compound  system  functional  remark  result
decomposition of surface-bound SiH3SiH to surface-bound SiH3 and SiH on silicon-terminated Mo5Si3(110)  -  harmonic transition-state theory on RPBE//rev-vdW-DF2  the saddle is mainly another motion than the bond's breaking  log10 of the forward rate constant in s⁻¹ (200 °C) 6.6; log10 of the forward rate constant in s⁻¹ (300 °C) 7.7; log10 of the forward rate constant in s⁻¹ (400 °C) 8.5; log10 of the backward rate constant in s⁻¹ (300 °C, per site at unit coverages) 3.1
SiH3F_ads → SiH2F_ads + H_ads on silicon-terminated TiSi2(111) with the C54 structure  -  harmonic transition-state theory on RPBE//rev-vdW-DF2  DFT didn't follow the whole path; the saddle is mainly another motion than the bond's breaking  log10 of the forward rate constant in s⁻¹ (200 °C) 9.5; log10 of the forward rate constant in s⁻¹ (300 °C) 10.1; log10 of the forward rate constant in s⁻¹ (400 °C) 10.5; log10 of the backward rate constant in s⁻¹ (300 °C, per site at unit coverages) 9.5; log10 of the reaction probability per collision from the gas (300 °C) -6.6
(CH3)3CNH ligand loss from Mo((CH3)3CNH)(NH2)* to give Mo(NH2)* and (CH3)3CNH* on the Mo/N-terminated β-Mo2N(001) surface  -  harmonic transition-state theory on rev-vdW-DF2  this method missed its lab check on barriers; the program warned about an electronic state  log10 of the forward rate constant in s⁻¹ (200 °C) 1.8; log10 of the forward rate constant in s⁻¹ (300 °C) 3.8; log10 of the forward rate constant in s⁻¹ (400 °C) 5.1
elementary step C6H6* + O* → cyclo-CCHCHCHCHCH* + OH* over Rh(111)  -  harmonic transition-state theory on optB88-vdW//rev-vdW-DF2  the same calculation in rev-vdW-DF2 missed its lab check on barriers  log10 of the forward rate constant in s⁻¹ (200 °C, per site at unit coverages) -4.3; log10 of the forward rate constant in s⁻¹ (300 °C, per site at unit coverages) -1.2; log10 of the forward rate constant in s⁻¹ (400 °C, per site at unit coverages) 1.0; log10 of the backward rate constant in s⁻¹ (300 °C, per site at unit coverages) 6.3
the reaction Ir(CH2CHCH2)2(CH2CCH2)* → Ir(CH2CHCH2)2* + CH2CCH2* on Ir(211)  -  harmonic transition-state theory on r2SCAN+rVV10//rev-vdW-DF2  the same calculation in rev-vdW-DF2 missed its lab check on barriers  log10 of the forward rate constant in s⁻¹ (200 °C) 12.3; log10 of the forward rate constant in s⁻¹ (300 °C) 12.4; log10 of the forward rate constant in s⁻¹ (400 °C) 12.5; log10 of the backward rate constant in s⁻¹ (300 °C, per site at unit coverages) 7.5
surface reaction SiCl3* → SiCl2* + Cl* on the Si-terminated PtSi(011) surface (axes b < a < c)  -  harmonic transition-state theory on rev-vdW-DF2  this method missed its lab check on barriers  log10 of the forward rate constant in s⁻¹ (200 °C) 8.9; log10 of the forward rate constant in s⁻¹ (300 °C) 9.5; log10 of the forward rate constant in s⁻¹ (400 °C) 10.0; log10 of the backward rate constant in s⁻¹ (300 °C, per site at unit coverages) 6.2
the reaction CH3CH2CH2C* → CH3CH2CHC* + H* on Si-terminated hexagonal MoSi2(10-11)  -  harmonic transition-state theory on optB88-vdW//rev-vdW-DF2  the same calculation in rev-vdW-DF2 missed its lab check on barriers  log10 of the forward rate constant in s⁻¹ (200 °C) 9.7; log10 of the forward rate constant in s⁻¹ (300 °C) 10.2; log10 of the forward rate constant in s⁻¹ (400 °C) 10.6; log10 of the backward rate constant in s⁻¹ (300 °C, per site at unit coverages) 8.3
elementary step CH3CH2C(O)CHCHCCHCH* + O* → CH3CH2C(O)CCHCCHCH* + OH* on Mo(110)  -  harmonic transition-state theory on r2SCAN+rVV10//rev-vdW-DF2  the same calculation in rev-vdW-DF2 missed its lab check on barriers  log10 of the forward rate constant in s⁻¹ (200 °C, per site at unit coverages) -1.3; log10 of the forward rate constant in s⁻¹ (300 °C, per site at unit coverages) 1.2; log10 of the forward rate constant in s⁻¹ (400 °C, per site at unit coverages) 3.0; log10 of the backward rate constant in s⁻¹ (300 °C, per site at unit coverages) 5.5
the reaction Ta(N(CH3)2)3* → Ta(N(CH3)2)2* + N(CH3)2* on Si-terminated TaSi2(10-12)  -  harmonic transition-state theory on RPBE//rev-vdW-DF2  the barrier may be too low, as DFT didn't follow the whole path  log10 of the forward rate constant in s⁻¹ (200 °C) 9.6; log10 of the forward rate constant in s⁻¹ (300 °C) 10.2; log10 of the forward rate constant in s⁻¹ (400 °C) 10.7; log10 of the backward rate constant in s⁻¹ (300 °C, per site at unit coverages) 6.2
the reaction CH2* → CH* + H* on Hf/N-terminated HfN(100)  -  harmonic transition-state theory on rev-vdW-DF2  this method missed its lab check on barriers; the program warned about an electronic state  log10 of the forward rate constant in s⁻¹ (200 °C) -3.2; log10 of the forward rate constant in s⁻¹ (300 °C) -0.4; log10 of the forward rate constant in s⁻¹ (400 °C) 1.5; log10 of the backward rate constant in s⁻¹ (300 °C, per site at unit coverages) 4.4
elementary step CH3C(C)CHC(C)CH* + O* → CH3C(C)CHC(C)C* + OH* on Ru(0001)  -  harmonic transition-state theory on r2SCAN+rVV10//rev-vdW-DF2  the same calculation in rev-vdW-DF2 missed its lab check on barriers  log10 of the forward rate constant in s⁻¹ (200 °C, per site at unit coverages) -5.3; log10 of the forward rate constant in s⁻¹ (300 °C, per site at unit coverages) -2.1; log10 of the forward rate constant in s⁻¹ (400 °C, per site at unit coverages) 0.2; log10 of the backward rate constant in s⁻¹ (300 °C, per site at unit coverages) 4.2
formation of CH3CCHC(CH2)O* and O* from CH3C(O)CHC(CH2)O* on the Co/Si-terminated CoSi(100) slab at an initial coverage of 15.4 Si* per nm²  simulation cell of 1.17 nm² in the surface plane  harmonic transition-state theory on RPBE//rev-vdW-DF2  the surface itself rearranges; an adsorbed state may be short-lived; the layer rearranges into a higher form than its reference, and a lower one may exist  log10 of the forward rate constant in s⁻¹ (200 °C) 5.7; log10 of the forward rate constant in s⁻¹ (300 °C) 7.0; log10 of the forward rate constant in s⁻¹ (400 °C) 7.9
surface step CH2N(ads) → HCN(ads) + H(ads) on CsCl-structured RuSi(110) with mixed Ru/Si termination  -  harmonic transition-state theory on optB88-vdW//rev-vdW-DF2  the same calculation in rev-vdW-DF2 missed its lab check on barriers  log10 of the forward rate constant in s⁻¹ (200 °C) -1.5; log10 of the forward rate constant in s⁻¹ (300 °C) 1.1; log10 of the forward rate constant in s⁻¹ (400 °C) 2.9; log10 of the backward rate constant in s⁻¹ (300 °C, per site at unit coverages) 6.9
dissociation of adsorbed CHCC into adsorbed CH and C2 on Si-terminated CoSi2(111) with 8.1 preadsorbed O atoms per nm²  simulation cell of 1.12 nm² in the surface plane  harmonic transition-state theory on optB88-vdW//rev-vdW-DF2  the same calculation in rev-vdW-DF2 missed its lab check on clean surfaces' barriers; the surface itself rearranges; the layer rearranges into a lower form than its reference; an adsorbed state may be short-lived; the layer has a lower arrangement that the search missed; the barrier may be too high, as the path starts above the reactants' lowest state; counts from the reactant's rearranged layer; the top may be too high, as its layer is in a higher form than the reactant's; the search may have missed a lower arrangement of the layer; may include a further rebuilding of the surface  log10 of the forward rate constant in s⁻¹ (200 °C) -7.2; log10 of the forward rate constant in s⁻¹ (300 °C) -3.7; log10 of the forward rate constant in s⁻¹ (400 °C) -1.2; log10 of the backward rate constant in s⁻¹ (300 °C, per site at unit coverages) 6.2
the reaction SiF* → F* + Si* on W(110)  -  harmonic transition-state theory on rev-vdW-DF2  this method missed its lab check on barriers  log10 of the forward rate constant in s⁻¹ (200 °C) 2.5; log10 of the forward rate constant in s⁻¹ (300 °C) 4.3; log10 of the forward rate constant in s⁻¹ (400 °C) 5.5; log10 of the backward rate constant in s⁻¹ (300 °C, per site at unit coverages) 6.9
decomposition of surface-bound CHNH to surface-bound CH and NH on aluminum-terminated RuAl(100)  -  harmonic transition-state theory on rev-vdW-DF2  this method missed its lab check on barriers  log10 of the forward rate constant in s⁻¹ (200 °C) 0.6; log10 of the forward rate constant in s⁻¹ (300 °C) 2.8; log10 of the forward rate constant in s⁻¹ (400 °C) 4.4; log10 of the backward rate constant in s⁻¹ (300 °C, per site at unit coverages) 5.4
reaction Si2H6* + Cl* → SiH3SiH2* + HCl* on Sc/Si-terminated ScSi(010) (axes c < a < b)  -  harmonic transition-state theory on optB88-vdW//rev-vdW-DF2  the same calculation in rev-vdW-DF2 missed its lab check on barriers; the program warned about an electronic state; a reactant or product has no intact minimum  log10 of the forward rate constant in s⁻¹ (200 °C, per site at unit coverages) -16.3; log10 of the forward rate constant in s⁻¹ (300 °C, per site at unit coverages) -11.1; log10 of the forward rate constant in s⁻¹ (400 °C, per site at unit coverages) -7.5
reaction Ni(dmap)* + H* → Ni* + Hdmap* on Ni(111)  Hdmap: 1-dimethylamino-2-propanol, dmap: 1-dimethylamino-2-propoxide  harmonic transition-state theory on rev-vdW-DF2  this method missed its lab check on barriers  log10 of the forward rate constant in s⁻¹ (200 °C, per site at unit coverages) -4.7; log10 of the forward rate constant in s⁻¹ (300 °C, per site at unit coverages) -1.7; log10 of the forward rate constant in s⁻¹ (400 °C, per site at unit coverages) 0.5; log10 of the backward rate constant in s⁻¹ (300 °C, per site at unit coverages) 8.5
SiF2CH3(a) → SiFCH3(a) + F(a) on the Si-terminated (110) face of Mo3Si  -  harmonic transition-state theory on RPBE//rev-vdW-DF2  -  log10 of the forward rate constant in s⁻¹ (200 °C) 9.1; log10 of the forward rate constant in s⁻¹ (300 °C) 9.8; log10 of the forward rate constant in s⁻¹ (400 °C) 10.2; log10 of the backward rate constant in s⁻¹ (300 °C, per site at unit coverages) 10.6
the reaction Al(CH3)3I* → Al(CH3)3* + I* on Al-terminated Al3Ta(110)  -  harmonic transition-state theory on rev-vdW-DF2  this method missed its lab check on barriers; only an estimate, as no saddle converged  log10 of the forward rate constant in s⁻¹ (200 °C) 11.2; log10 of the forward rate constant in s⁻¹ (300 °C) 11.7; log10 of the forward rate constant in s⁻¹ (400 °C) 12.0; log10 of the backward rate constant in s⁻¹ (300 °C, per site at unit coverages) 8.3
CH4(a) → CH3(a) + H(a) on the Si-terminated (111) face of NiSi2  -  harmonic transition-state theory on RPBE//rev-vdW-DF2  -  log10 of the forward rate constant in s⁻¹ (200 °C) -8.0; log10 of the forward rate constant in s⁻¹ (300 °C) -4.8; log10 of the forward rate constant in s⁻¹ (400 °C) -2.6; log10 of the backward rate constant in s⁻¹ (300 °C, per site at unit coverages) -4.0; log10 of the reaction probability per collision from the gas (300 °C) -17.7
reaction TiI4* + SiH3* → TiI3* + SiH3I* on Si-terminated TiSi(210) (axes b < c < a)  -  harmonic transition-state theory on rev-vdW-DF2  this method missed its lab check on barriers; close to its periodic image, so may depend on the cell's size  log10 of the forward rate constant in s⁻¹ (200 °C, per site at unit coverages) 8.4; log10 of the forward rate constant in s⁻¹ (300 °C, per site at unit coverages) 9.2; log10 of the forward rate constant in s⁻¹ (400 °C, per site at unit coverages) 9.8; log10 of the backward rate constant in s⁻¹ (300 °C, per site at unit coverages) 8.5
reaction Al(Me-amd)(CH3)2* → Al(Me-amd)(CH3)* + CH3* on Co(0001)  Me-amd: N,N'-dimethylacetamidinate  harmonic transition-state theory on RPBE//rev-vdW-DF2  an earlier saddle may be higher; only an estimate, as no saddle converged; the reactant is unbound in this method, so this means little  log10 of the forward rate constant in s⁻¹ (200 °C) 2.6; log10 of the forward rate constant in s⁻¹ (300 °C) 4.2; log10 of the forward rate constant in s⁻¹ (400 °C) 5.3
scission of COH* into CO* and H* on γ-TiAl(110) terminated by Al  -  harmonic transition-state theory on RPBE//rev-vdW-DF2  -  log10 of the forward rate constant in s⁻¹ (200 °C) 6.2; log10 of the forward rate constant in s⁻¹ (300 °C) 7.4; log10 of the forward rate constant in s⁻¹ (400 °C) 8.3; log10 of the backward rate constant in s⁻¹ (300 °C, per site at unit coverages) -0.4